Simulation summary

an isolated pair of neutral Kr and Sn atoms, lowest electronic state found, the interaction energy over the bare nuclei's repulsion by scalar-relativistic r²SCAN (remark: not checked against measurements) -> screening function of the repulsive pair potential at 1.3 Å 0.00339, screening function of the repulsive pair potential at 1.4 Å 0.00254, screening function of the repulsive pair potential at 1.5 Å 0.00189, screening function of the repulsive pair potential at 1.6 Å 0.00140, screening function of the repulsive pair potential at 1.8 Å 0.000760, screening function of the repulsive pair potential at 2 Å 0.000401
neutral Te atom interacting with a neutral Ba atom in vacuum, lowest-lying state found, rV(r)/(Z_1Z_2) in atomic units by scalar-relativistic r²SCAN (remark: not checked against measurements) -> screening function of the repulsive pair potential at 1.4 Å 0.00263, screening function of the repulsive pair potential at 1.5 Å 0.00199, screening function of the repulsive pair potential at 1.6 Å 0.00149, screening function of the repulsive pair potential at 1.8 Å 0.000805, screening function of the repulsive pair potential at 2 Å 0.000364, screening function of the repulsive pair potential at 2.2 Å 7.21e-05
neutral V atom interacting with a neutral Ru atom in vacuum, lowest-lying state found, rV(r)/(Z_1Z_2) in atomic units by scalar-relativistic r²SCAN (remark: not checked against measurements; r2SCAN's free V atom has a configuration that isn't the lowest in CCSD(T)) -> screening function of the repulsive pair potential at 0.9 Å 0.0103, screening function of the repulsive pair potential at 1 Å 0.00659, screening function of the repulsive pair potential at 1.1 Å 0.00414, screening function of the repulsive pair potential at 1.2 Å 0.00248, screening function of the repulsive pair potential at 1.3 Å 0.00133, screening function of the repulsive pair potential at 1.4 Å 0.000559
neutral O atom interacting with a neutral Co atom in vacuum, lowest-lying state found, rV(r)/(Z_1Z_2) in atomic units by scalar-relativistic r²SCAN (remark: not checked against measurements) -> screening function of the repulsive pair potential at 0.4 Å 0.111, screening function of the repulsive pair potential at 0.45 Å 0.0870, screening function of the repulsive pair potential at 0.5 Å 0.0675, screening function of the repulsive pair potential at 0.6 Å 0.0411
neutral B atom interacting with a neutral Tl atom in vacuum, lowest-lying state found, rV(r)/(Z_1Z_2) in atomic units by scalar-relativistic r²SCAN (remark: not checked against measurements; lacks spin-orbit coupling, which matters here) -> screening function of the repulsive pair potential at 1.4 Å 0.00199, screening function of the repulsive pair potential at 1.5 Å 0.00119, screening function of the repulsive pair potential at 1.6 Å 0.000602, screening function of the repulsive pair potential at 1.8 Å -0.000146, screening function of the repulsive pair potential at 2 Å -0.000517
an isolated pair of neutral Mn and Lu atoms, lowest electronic state found, the interaction energy over the bare nuclei's repulsion by scalar-relativistic r²SCAN (remark: not checked against measurements) -> screening function of the repulsive pair potential at 2.2 Å -7.08e-05
neutral Cr atom interacting with a neutral Pb atom in vacuum, lowest-lying state found, rV(r)/(Z_1Z_2) in atomic units by scalar-relativistic r²SCAN (remark: not checked against measurements) -> screening function of the repulsive pair potential at 0.3 Å 0.115, screening function of the repulsive pair potential at 0.35 Å 0.0891, screening function of the repulsive pair potential at 0.4 Å 0.0695, screening function of the repulsive pair potential at 0.45 Å 0.0553, screening function of the repulsive pair potential at 0.5 Å 0.0447, screening function of the repulsive pair potential at 0.6 Å 0.0294
an isolated pair of neutral He and V atoms, lowest electronic state found, the interaction energy over the bare nuclei's repulsion by scalar-relativistic r²SCAN (remark: not checked against measurements) -> screening function of the repulsive pair potential at 0.05 Å 0.702, screening function of the repulsive pair potential at 0.07 Å 0.624, screening function of the repulsive pair potential at 0.1 Å 0.530, screening function of the repulsive pair potential at 0.125 Å 0.468, screening function of the repulsive pair potential at 0.15 Å 0.418, screening function of the repulsive pair potential at 0.2 Å 0.340